Simulation summary

a-Al2O3/a-SiO2 interface with a nearby oxygen vacancy, site in the amorphous SiO2 film, 1.7 Å off interface 1, CN = 2 (Si) by HSE06 hybrid DFT (remark: one site in one model; shallow levels aren't counted) => q(EF = E_VBM), a-Al2O3 2 e, stable charge state at the CBM of amorphous Al2O3 0.00 e